DFT results

Task: estimate the r²SCAN result for an In atom (bonded to 5 O and 1 H; to 5 O without the defect; 1.91 Å from the defect) at interstitial H (charge -1; as H on metal; nearest metals Zn at 1.8 Å, In at 1.9 Å, Ga at 2.7 Å, In at 3.2 Å and Ga at 3.2 Å) in amorphous phase of In-Ga-Zn-O with 1:3:2 cation stoichiometry (remark: such values missed their lab check, which had only other elements; a learned potential made the glass; usually not the lowest form at this charge).
Answer: quadrupole coupling C_Q of ¹¹⁵In 296 MHz and field-gradient asymmetry η 0.38